When BAl2InSb2As2 [P2] is calculated with r²SCAN, the excess enthalpy over a mechanical mixture of Cmm2 BAl₃Sb₂As₂ and Cmm2 BIn₃Sb₂As₂ is 12.38 meV per atom.